Simulation summary

Crystal, Symmetry, Functional, Remark, Enthalpy of mixing ΔH_mix from the R-3m end members YZrSb2 and YZrAs2 [meV atom⁻¹]
Zr3Y3Sb2As4, "P-1, #2", r2SCAN+SOC, doubtful: it includes the strain energy of another functional's geometry, 27.13